Computed values

crystal & space group & case & theory & remark & ΔE_f [eV] \\
\hline
fluorite-type lutetium dihydride & Fm-3m & V(Lu)^0, in the hydrogen-rich limit, using a cell of 24 atoms & GGA-PBEsol & - & 1.5 \\
tetragonal lead(II) titanate & P4mm & V(Ti)^0, 30-site supercell, all Δμ = 0 relative to the elemental phases & GGA-PBE & doubtful: it includes the strain energy of another functional's geometry & 12.8 \\
CaZrNb2O8 & C2 & neutral O vacancy (site 1 of 4), 24-atom cell, from the pure elements & GGA-PBEsol & doubtful: it includes the strain energy of another functional's geometry & 5.7 \\
copper monoxide & P42/mmc & H(i)^0, in the oxygen-rich limit, using a cell of 32 atoms & GGA-PBEsol & - & 0.2 \\